Calculated properties

- non-crystalline SiO₂ carrying 4.1 OH per nm² of surface, Hf atom (in C7H11HfN; bonded to N and 5 C, and to 2 O of the surface) of the adsorbed product of the step O-H* + O-Hf(C5H5)(NMe2)2* → (O)2Hf(C5H5)(NMe2)* + HNMe2 (earlier: HfCp(NMe2)3 binds at O-H and loses NMe2 as HNMe2), 0.69 nm⁻² coverage: r2SCAN ΔSCF on r2SCAN+rVV10 geometries (remark: not checked against measurements; one small patch, and a learned potential made the glass; the surface is metastable, as it has a lower form; the product may have lower forms; less sure for a transition metal in a compound) core-level Hf 4f7/2 binding-energy shift (relative to Hf bonded to 3 N and 5 C in gaseous HfCp(NMe2)3) 1.98 eV, initial-state part of the Hf 4f7/2 shift (relative to Hf bonded to 3 N and 5 C in gaseous HfCp(NMe2)3) 2.28 eV, final-state (screening) part of the Hf 4f7/2 shift (relative to Hf bonded to 3 N and 5 C in gaseous HfCp(NMe2)3) -0.30 eV
- bare m-HfO₂(-111) surface, surface Hf atom (bonded to 6 O, and to Cl of the adsorbate; 1.4 Å below the adsorbate-free surface's top heavy atom; one of 3 alike) beside the adsorbed product of the step HfCl4 → HfCl3* + Cl*, 0.76 nm⁻² coverage: PBEsol ΔSCF on r2SCAN+rVV10 geometries (remark: its lab check passed, but had no case like this; the product may have lower forms; less sure for a transition metal in a compound) core-level Hf 4f7/2 binding-energy shift (relative to the substrate's own line) 0.07 eV